Simulation summary

Within LDA (VWN), ZrIrNiSn [R3m] is found to have a density of states within about 0.2 eV of the Fermi level of 0.766 states/eV per atom and a mean Fermi velocity of 3.092 10⁵ m/s.
Within LDA, PbGeSeO6 [P312] (-0.75% uniaxial strain along [0001]) is found to have a volume of 12.4 Å³/atom.